Simulation summary

Q: What does ωB97M-V/SMD//B3LYP-D4 give for the transition state in the aqueous cleavage of the Ge-H bond of GeH2(GeH3)-H (a cluster model of germanium) by acid hydrolysis with H3O⁺ (3 further explicit waters, etchant at 1 mol/L, direct path with no adduct; at this point: Ge-O forms, Ge-H breaks and 2 H transfers)?
A: The WBI(Ge–H_leaving) is 0.40, the IAO atomic charge at the Ge centre is 0.49 e, the IAO partial charge of the leaving hydrogen atom is -0.14 e and the Wiberg bond index of the forming Ge–O bond is 0.23.